Computed values

HfO2(-111) (monoclinic, fluorinated, F coverage 18.3 nm⁻²), surface Hf atom (bonded to 5 F and 3 O; 2.0 Å below the adsorbate-free surface's top heavy atom) beside intact adsorbed SiMe3(OMe), θ = 0.76 nm⁻² / r2SCAN+rVV10 (remark: the surface is metastable, as it has a lower form; a bond of the surface opens) / minimum bond distance r_min(Hf–F) 1.93 Å / maximum Hf–F bond length 2.45 Å / minimum bond distance r_min(Hf–O) 1.98 Å / maximum Hf–O bond length 2.19 Å